Task: estimate the r2SCAN result for Bi incorporated on the Ge sublattice (Bi_Ge) in GeO5SnSr in C2/c (1 in 4).
Answer: ΔE_sub 4.17 eV

Q: What does r2SCAN give for B substituting for C (next to 3 Mo and 3 Zr) in Zr2Mo2C3 in P-1 (1 in 15)?
A: The ΔE_sub is 0.41 eV.

Task: estimate the OFR2 result for Mo substituting for Ru in SrRuIrSi2 in I-4m2 (1 in 5) (remark: doubtful: it includes the strain energy of another functional's geometry).
Answer: ΔE_sub 1.48 eV

Task: estimate the optB88-vdW result for Bi incorporated on the Te sublattice (Bi_Te) in Pt2Se4Te2V in C2/m (1 in 6) (remark: doubtful: it includes the strain energy of another functional's geometry).
Answer: ΔE_sub 0.08 eV